Simulation summary

Ir3Si (I4/mcm), Bi_Si defect, 25% Bi substitution
functional: HSE06
remark: doubtful: the average over energy may be far from the value at the Fermi level itself, and can even change the other way
density of states N(E) averaged over approximately EF ± 0.4 eV: 0.371 states/eV per atom

Ge3Si7C2 (P3m1), Ge_Si[0] defect (site 1 of 7), cell size N_atoms = 36
functional: r2SCAN
density of states N(E) averaged over approximately EF ± 0.4 eV: 0.093 states/eV per atom

Al4NiPt3 (P4/mmm), V_Ni[0] defect, cell size N_atoms = 32
functional: r²SCAN+rVV10
density of states N(E) averaged over approximately EF ± 0.4 eV: 0.365 states/eV per atom

NbTiSi (P31m)
functional: optB88-vdW
density of states N(E) averaged over approximately EF ± 0.4 eV: 0.799 states/eV per atom

L12 TaRh3 (Pm-3m), Sb substituting for Ta, 1 in 8
functional: r²SCAN+SOC
density of states N(E) averaged over approximately EF ± 0.4 eV: 0.587 states/eV per atom

VNb4TaC3 (P3m1), Ge_C defect (next to 3 Nb and 3 V), sublattice concentration 1/12
functional: HSE03
density of states N(E) averaged over approximately EF ± 0.4 eV: 0.408 states/eV per atom

AlGa3Y4 (Pmm2), Xe_i[0] defect, cell size N_atoms = 32
functional: r²SCAN-L
density of states N(E) averaged over approximately EF ± 0.4 eV: 0.686 states/eV per atom

InWO4 (P2_1/c)
functional: v2-sregTM
density of states N(E) averaged over approximately EF ± 0.4 eV: 0.407 states/eV per atom

LaZn5Ga2 (Immm), Sn substituting for Ga, 1 in 8
functional: r2SCAN
density of states N(E) averaged over approximately EF ± 0.4 eV: 0.251 states/eV per atom

CaAu2Ge2 (I4/mmm)
functional: HSE06
density of states N(E) averaged over approximately EF ± 0.4 eV: 0.262 states/eV per atom

trigonal BaSi2 (P-3m1), neutral Si-on-Ba antisite, 27-atom cell
functional: AM05
density of states N(E) averaged over approximately EF ± 0.4 eV: 0.347 states/eV per atom

SrCuGe (P4/nmm)
functional: r2SCAN
density of states N(E) averaged over approximately EF ± 0.4 eV: 0.485 states/eV per atom

VMo3S6Se2 (P-6m2), Vac_Se[0] defect, cell size N_atoms = 36
functional: rVV10
density of states N(E) averaged over approximately EF ± 0.4 eV: 0.178 states/eV per atom
M_tot per cell: 0.000 μ_B
highest spin moment of any atom: 0.000 μ_B

NiW9Si6 (C2), V_Si[0] defect (next to 2 Si and 8 W), cell size N_atoms = 32
functional: HSE06
density of states N(E) averaged over approximately EF ± 0.4 eV: 0.339 states/eV per atom

Zr3CN (Imm2)
functional: BEEF-vdW
density of states N(E) averaged over approximately EF ± 0.4 eV: 0.445 states/eV per atom
excess enthalpy over a mechanical mixture of Immm Zr3N2 and Immm Zr3C2: -23.61 meV atom⁻¹

Al2CoHf (P4/mmm)
functional: HSE06
density of states N(E) averaged over approximately EF ± 0.4 eV: 0.387 states/eV per atom
spin polarization around the Fermi energy: -23.50 %
highest spin moment of any atom: 1.314 μ_B

SnTi3 (Pm-3m), Pb_Ti defect, sublattice concentration 1/24
functional: PBEsol
density of states N(E) averaged over approximately EF ± 0.4 eV: 1.344 states/eV per atom

Ca6Cu2N4SO (I4/mmm)
functional: HISS
density of states N(E) averaged over approximately EF ± 0.4 eV: 0.381 states/eV per atom

Au5SrBa4 (P4/mmm), Cd_Au defect (site 1 of 3), 20% Cd substitution
functional: rev-vdW-DF2
density of states N(E) averaged over approximately EF ± 0.4 eV: 0.736 states/eV per atom

LaRu2Sb2 (Cmme), Pt substituting for Ru (5-fold site), 1 in 12
functional: r²SCAN-L
density of states N(E) averaged over approximately EF ± 0.4 eV: 0.595 states/eV per atom

In3Pt12Fe (P4/mmm)
functional: r2SCAN
density of states N(E) averaged over approximately EF ± 0.4 eV: 0.626 states/eV per atom
spin polarization around the Fermi energy: 3.05 %
highest spin moment of any atom: 3.635 μ_B

NbW3 (P42/mmc), Sn substituting for Nb, 1 in 8
functional: r2SCAN
density of states N(E) averaged over approximately EF ± 0.4 eV: 0.553 states/eV per atom

FeSi-type AlPt, Ru_Pt defect, sublattice concentration 1/16
functional: AM05
density of states N(E) averaged over approximately EF ± 0.4 eV: 0.331 states/eV per atom

MoN (P6_3/mmc)
functional: r2SCAN
density of states N(E) averaged over approximately EF ± 0.4 eV: 0.392 states/eV per atom

CuZn2GaSe4 (R3m), neutral Cu vacancy, 32-atom cell
functional: BEEF-vdW
density of states N(E) averaged over approximately EF ± 0.4 eV: 0.205 states/eV per atom

TiPdNiAl (F-43m), neutral Ni vacancy, 32-atom cell
functional: HSE06
density of states N(E) averaged over approximately EF ± 0.4 eV: 0.558 states/eV per atom

Cu2LaGeSi (I4mm), Bi_Si defect, sublattice concentration 1/5
functional: PBEsol
density of states N(E) averaged over approximately EF ± 0.4 eV: 0.257 states/eV per atom

Al4Ga2AuLa (P4/mmm), Cd_Ga defect, sublattice concentration 1/8
functional: r²SCAN+SOC
density of states N(E) averaged over approximately EF ± 0.4 eV: 0.216 states/eV per atom

Bi3GaAg3S8 (R-3m), Ag_S[0] defect (6-fold site), cell size N_atoms = 30
functional: HSE06
density of states N(E) averaged over approximately EF ± 0.4 eV: 0.181 states/eV per atom

AlTi3C (Pm-3m), Zr_Ti defect, sublattice concentration 1/24
functional: r2SCAN
density of states N(E) averaged over approximately EF ± 0.4 eV: 0.640 states/eV per atom

NbMoN (P3m1), Sn substituting for Nb, 1 in 9
functional: LDA
density of states N(E) averaged over approximately EF ± 0.4 eV: 0.620 states/eV per atom

AuIr2Y3Mg3 (P-62m)
functional: LDA
density of states N(E) averaged over approximately EF ± 0.4 eV: 0.627 states/eV per atom